DFT results

H adatom layer on the Si-terminated (111) face of C54-type TiSi2, 1.36 nm² surface supercell by RPBE//rev-vdW-DF2 (remark: not checked against measurements) => ΔEf per adsorbate at 0.7 nm^-2 vs. H2(g), mean -0.13 eV, ΔEf per adsorbate at 4.4 nm^-2 vs. H2(g), mean -0.10 eV
decomposition of surface-bound SiF(CH3)2 to surface-bound Si(CH3)2 and fluorine adatom on Ru(0001) by rev-vdW-DF2 (remark: not checked against measurements) => energy of reaction with all species adsorbed separately 0.58 eV
amorphous HfO2 with 6.7 OH per nm², reaction OH* + Hhfac → hfac* + H2O (Hhfac = hexafluoroacetylacetone (enol)), 1.19 nm² cell by ωB97M-V//r²SCAN+rVV10 (remark: not checked against measurements; one patch of a glass that a learned potential made) => E(separated products) − E(separated reactants), with the surface annealed -1.10 eV
wurtzite-type ZnO(10-10), clean surface, reaction Zn* + CH3SH(g) → Zn(SCH3)* + H* (on O) at a top Zn atom (originally bonded to 3 O), surface unit cell of 1.34 nm² by r²SCAN+rVV10 (remark: not checked against measurements) => ΔE_rxn for the ligand-uptake step -2.03 eV
gas-phase ion-pair formation e⁻ + PhOMe → OPh⁻ + CH3⁺ + e⁻, parent molecule: anisole by CCSD(T)//ωB97X-D3(BJ) (remark: not checked against measurements) => thermodynamic threshold energy at 0 K 10.29 eV
the reaction Rh(C2H5)F5* + H* → RhF5* + C2H6* on Rh(111) by rev-vdW-DF2 (remark: this method puts whole depositions too far uphill) => energy of reaction with all species adsorbed separately -0.42 eV
amorphous SiO2 with 4.1 OH per nm², reaction PH3 → PH2* + H* (with the H going to the surface's O, opening one of the surface's Si-O bonds), 1.45 nm² cell by r²SCAN+rVV10 (remark: one patch of a glass that a learned potential made; the slab has a lower form) => dTS(H–O) of the bond formed in the reaction 1.09 Å, dTS(P–Si) of the bond formed in the reaction 2.73 Å, dTS(P–H) of the bond cleaved in the reaction 1.92 Å, dTS(O–Si) of the bond cleaved in the reaction 1.79 Å, lower limit on the imaginary-mode wavenumber at the TS 643 cm⁻¹, ZPE correction to ETS (reference: separated reactants) -0.02 eV
S in place of one Ir atom 4.4 Å below the Al/Ir-terminated IrAl(110) surface by RPBE on rescaled rev-vdW-DF2 geometries (remark: the same calculation in rev-vdW-DF2 missed its lab check on pure metals) => substitution energy of S for Ir (S referenced to gas-phase H2S minus H2, Ir to solid Ir) 4.12 eV
diamond cubic silicon, substitutional indium dopant (In_Si), overall spin moment 1 μB when the defect charge is 0, 0 μB when it is -1 by DD-r²SCAN (remark: depends on the cell's size; such barriers missed their lab check, and real ones can be far lower) => non-radiative hole-capture barrier by Marcus theory, starting from charge state -1 0.12 eV
O_i in a-Ga2O3, site where the 0 charge state forms a peroxide anion, each O coordinated to two Ga, at 1.88 and 2.15 Å for one O and 1.98 and 2.08 Å for the other by HSE06 (relaxed in HSE06) (remark: a learned potential made the glass; not checked against measurements, and a related check on crystals missed; the RPA puts such levels lower in energy; one site in one model) => trap depth Ec − Et (0/2−) 1.78 eV
RuCpEt(CO)2 adsorbed on β-Si3N4(0001) with 6.0 F and 6.0 NH per nm², coverage 0.67 per nm², intact by r²SCAN+rVV10 (remark: not checked against measurements) => E_slab+ads − E_slab − E_ads,free -0.71 eV
8-formula-unit SrTiO3 perovskite supercell with 4 Ca substituted for Sr, (001)-oriented film, 0% biaxial epitaxial strain, one SQS supercell, Pm symmetry, apc ≤ bpc by LDA (remark: not checked against measurements; the perovskite cell's tilts and polarity may come from its cation order; for one orientation of the dopants) => ⟨B–X–B⟩ angle (B = octahedral cation, X = bridging anion) 159.9 deg
rutile TiO2 codoped with 1 Mg_Ti and 2 F_O per 16 f.u., most stable configuration found, fully relaxed cell, monoclinic Cm, parent rutile axes with a ≤ b, monodomain, constant strain, T = 0 K by PBEsol (remark: the same calculation in r2SCAN+rVV10 missed its lab check; a very soft mode makes the permittivity uncertain along one axis; functionals disagree over twofold along one direction; functionals disagree on whether it's polar; the soft mode is very sensitive to the pseudopotentials; the cell is polar, so this may be a frozen ferroelectric's response; undoped rutile TiO2 comes out much too soft) => avg. static dielectric constant κ 428, εs along a 447, total (electronic + ionic) dielectric constant along b 447, static relative permittivity along the c axis 390
wurtzite GaN in which Zn replaces 8.33% of the cations and O replaces 8.33% of the anions, cell and ions relaxed to zero stress, single Ga44Zn4N44O4 SQS cell by PBEsol (remark: not checked against measurements) => longitudinal bulk acoustic wave velocity along the c axis, open circuit 7.79 km/s
ruthenium monosilicide (RuSi) (Pm-3m), randomly distributed Si vacancies, 11.8 defects per 100 lattice sites, i.e. 24% of the Si sublattice by PBEsol => density of states at the Fermi level 0.69 states/(eV atom)
SiMe2(NMe2)2 adsorbed on hydroxylated bixbyite Y2O3(111), with 3.1 bridging OH per nm², coverage 0.52 per nm², intact by ωB97M-V//r²SCAN+rVV10 (remark: not checked against measurements) => E_slab+ads − E_slab − E_ads,free -1.17 eV
a-InGaZnO (In:Ga:Zn = 10:1:1), O atom (bonded to 2 In and 1 Ga; 3.83 Å from the defect) at interstitial H (charge -1; as H on metal; nearest metals In at 1.9 Å, In at 2.3 Å, In at 2.9 Å, Ga at 3.1 Å and Ga at 3.4 Å) by HSE06 on r²SCAN geometries (remark: such values missed their lab check; a learned potential made the glass; usually not the lowest form at this charge) => ¹⁷O quadrupole coupling constant (C_Q) 6.18 MHz
formation of CuH(NH2)Cl from CuCl and NH3 by gas-phase oxidative addition by ωB97M-V//ωB97X-D3(BJ) => Eckart tunnelling factor for the highest-energy transition state of the triplet pathway at 100 °C 9, Eckart tunnelling factor for the highest-energy transition state of the triplet pathway at 200 °C 3.3, Eckart tunnelling factor for the highest-energy transition state of the triplet pathway at 300 °C 2.2, Eckart tunnelling factor for the highest-energy transition state of the triplet pathway at 400 °C 1.7
the gas-phase dissociative electron attachment e⁻ + BMe2(PH3) → BMe(PH3) + CH3⁻ by r²SCAN-D4//ωB97X-D3(BJ) (remark: not checked against measurements; a ground state's spin is unsure) => thermodynamic threshold energy at 0 K 3.73 eV
alpha-alumina (R-3c), carbon–oxygen complex (C_Al–O_i), charge +1, C1 symmetry, local vibrational mode: the 2nd highest of 4, shared by the defect's C and O by PBEsol at r²SCAN's lattice (remark: its lab check passed, but had no case like this) => harmonic frequency 1053 cm⁻¹
clean (110) surface of molybdenum, N atom (in C10H24MoN3; bonded to C and Mo, and to 2 Mo of the surface; one of 2 alike) of reacted Mo(NtBu)2(NMe2)2 (split into C10H24MoN3 (on Mo) and C2H6N (on Mo)), adsorption density 0.65 nm⁻² by RPBE ΔSCF on r²SCAN+rVV10 geometries (remark: its lab check passed, but had no case like this; other products may be lower) => N 1s BE (vs. EF, one-point calibration to experiment) 397.65 eV
t-phase Hf0.5Zr0.5O2 (P42/nmc) with 3.12% Zn (cation-site basis) and 1.56% compensating O vacancies (O-site basis), cell and ions relaxed to zero stress, single Zr16Hf15ZnO63 SQS cell by r²SCAN+rVV10 => effective coordination number (ECN) of Zn 3.6, mean bond length at Zn sites 1.969 Å, effective coordination number (ECN) of Hf 6.5, mean bond length at Hf sites 2.131 Å, effective coordination number (ECN) of Zr 6.6, mean bond length at Zr sites 2.152 Å
aqueous conversion of [CoCl3(H2O)3] (octahedral, singlet) to [CoCl3(H2O)2] (trigonal bipyramidal, quintet), balanced with H2O(l) by LC-ωPBE-D3(BJ)/SMD//B3LYP-D4 with no outer waters (remark: not checked against measurements) => Gibbs energy change under standard-state conditions at 25 °C 6.7 kJ/mol
oxygen vacancy with 2 incorporated chlorine atoms near the interface of amorphous Al2O3 on amorphous InGaZnO4, d_int = 0.2 Å (in a-InGaZnO4, from interface #1) by TASK (remark: one site in one model; one charge is only metastable; the glass itself may hold the carrier; the same calculation in HSE06 missed its lab check) => (+1/0) charge transition level above the a-InGaZnO4 VBM -0.18 eV